Simulation summary

PBEsol predicts that the (0001) surface of hcp Au in P63/mmc (12.0 Å film) has a work function φ of 5.40 eV. Experiment gives Au (Fm-3m) a work function of 5.1 eV (photoelectric). PBE gives the M'-yttrium tantalate(010) surface in P2/c (11.1 Å film) a mean nearest-neighbour (NN) spacing of 1.972 angstrom, a slab thickness between the outermost nuclei of 10.12 angstrom and a shortest interatomic distance of 1.856 angstrom. PBEsol0 predicts that the tetragonal zirconium oxysulfide(100) surface in P4/nmm (3.6 Å film) has a theoretical electronic band gap of 3.74 eV. LDA gives the (100) surface of TaNbCN in Pmm2 (7.8 Å film) (remark: doubtful: it includes the strain energy of another functional's geometry) a surface energy of 3.19 J/m2. PBE predicts that a Sb-on-P substitution in gallium(III) phosphide (1 in 27) has a substitution energy E_sub of 1.12 eV. PET-MAD-S 1.6 (machine-learned potential) gives GaIn3N4 in P-43m a volume per atom of 14.4 Å3/atom. HSE06@PBE predicts that zinc-blende ZnO has a theoretical minimum direct band gap of 2.445 eV. Experimentally, it has a band gap of 3.27 eV (zinc blende). PET-MAD-S 1.6 (machine-learned potential) gives Ga4P3N in P-43m a volume per atom of 17.7 Å3/atom. PBEsol gives LiMg2Mn3O8 in R3m a density of electronic states g(E) within roughly 0.4 eV on either side of the Fermi level of 0.223 states/eV per atom, a spin polarisation in the vicinity of the Fermi level of -85.76 % and a largest local magnetic moment (spin contribution) of 2.493 μ_B. PBE predicts that GeSi2O6 in C2 has a unit cell dimension a of 8.806 angstrom, a lattice parameter b of 4.999 angstrom, a unit cell dimension c of 5.573 angstrom and a ∠(a, c) of the conventional cell of 90.66 degrees. rev-vdW-DF2 predicts that an atomically thin sheet of H2NiO2 in P-3m1 (3 layers) has an EA of 1.74 eV. LDA predicts that Ge substituting for Si (site 1 of 2) in HfZrSi2O8 in I-4m2 (1 in 6) (remark: doubtful: it includes the strain energy of another functional's geometry) has a substitution energy E_sub of 3.83 eV.